Computed values

According to a fit to the RPA's screening (on r²SCAN's bands), Li3Cu2Al5S10 (Pna21) has an inverse screening length μ of 1.24 Å⁻¹.

According to a fit to the RPA's screening (on r²SCAN's bands), selenium dioxide (SeO2) (P4_2/mbc) has an inverse screening length μ of 1.30 Å⁻¹.